PBEsol on HSE06 geometries run on B4 ZnO, substitutional sulfur impurity at the oxygen site next to a substitutional silver impurity at the zinc site (S_O–Ag_Zn), spin-1/2 defect with charge 0 in a roughly C_3v configuration finished: integrated spin density summed over all Ag sites = 0.30 electrons, integrated spin density summed over all O sites = 0.36 electrons, integrated spin density summed over all S sites = 0.28 electrons, integrated spin density summed over all Zn sites = 0.07 electrons
DD-PBE0 on HSE06 geometries run on bixbyite In2O3, substitutional silver impurity at the indium site (Ag_In), charge state -1, total spin 1/2, In site with CN = 6 (avg. In–O 2.19 Å), point group ≈ C2 finished: integrated spin density summed over all Ag sites = 0.51 electrons, integrated spin density summed over all In sites = -0.01 electrons, integrated spin density summed over all O sites = 0.50 electrons